[r2SCAN+rVV10] AgBSe2 [No. 2]: hole density of states mass = 3.2 m_e, effective density of valence states at 300 K = 1.4e+20 per cm³, distance to the next valence band = 0.22 eV
[HSE06] Cs2YGaI6 [No. 225]: calculated band gap = 3.2 eV
[r2SCAN shifted to the HSE06 gap] scheelite-type HfSiO4: refractive index at long wavelengths = 1.93, electronic permittivity = 3.74, refractive index at 589 nm = 1.96, birefringence at long wavelengths = 0.017, birefringence at 589 nm = 0.019, Abbe number = 64 [lab value: HfSiO4 (phase not stated): electronic permittivity = 3.8]
[r2SCAN] LaPd5Ge2 [No. 71]: quadrupole coupling size (Ge) = 38.3 MHz, highest NQR line (Ge) = 6.33 MHz
[r2SCAN] Y2RhAl3 [No. 166]: states at the Fermi level = 0.53 per eV per atom
[r2SCAN] Zr2Al [No. 140]: mean Bader basin volume (Zr) = 20.1 Å³, mean Bader basin volume (Al) = 23.0 Å³
[r2SCAN shifted to the HSE06 gap] PbHfSi2O7 [C2]: onset of direct absorption at 1 per μm = 4.99 eV, calculated onset above band gap = 0.05 eV, onset of direct absorption at 10 per μm = 6.02 eV, direct absorption at 589 nm = 0.00 per μm, efficiency of an ideal solar cell 0.5 μm thick by direct absorption = 0.0 %
[r2SCAN] Pt4Cu3 [No. 12]: states at the Fermi level = 0.63 per eV per atom
[r2SCAN] Y2CoNiGe4 [No. 38]: permittivity at 633 nm (ε1) = 2.9, permittivity at 633 nm (ε2) = 14
[r2SCAN+rVV10] RhSiTe3 [No. 148]: electron mass (in the ab plane) = 0.27 m_e, electron mass (along c) = 0.57 m_e
[r2SCAN] SrNiIn [Pnma]: nearest neighbours (Ni–In) = 2.73 Å, nearest neighbours (Sr–Ni) = 3.10 Å
[r2SCAN] Ba2Pd2Si [Fdd2]: elastic constant (C44) = 18.8 GPa, elastic constant (C55) = 15.6 GPa, elastic constant (C66) = 27.4 GPa